Calculated properties

formula, case, theory, remark, harmonic wavenumber [cm-1]
(0001) face of beta-Si3N4 carrying 6.0 NH2 sites and 6.0 NH sites per nm², "band of the antisymmetric N-H stretch of weakly hydrogen-bonded NH2 bonded to Hf and Si (one mode per cell) at the reacting site after the step N-H* + HfBr4 → N-HfBr3* + HBr, 1.5 nm² supercell", rev-vdW-DF2, such values missed their lab check in r2SCAN+rVV10; the product may have lower forms, 3413
OH-terminated α-cristobalite SiO2(101) with 4.9 single Si-OH groups per nm², "band of the Si-O stretch of OH bonded to Si (mixed with the bend of OH bonded to Si; motion of the slab's own bonds; the lower in wavenumber of 2 such; one mode per cell) at the reacting site after the step O-H* + HfCp2Cl2 → O-Hf(C5H5)2Cl* + HCl, 1.6 nm² supercell", r2SCAN+rVV10, such values missed their lab check in r2SCAN+rVV10; the product may have lower forms, 889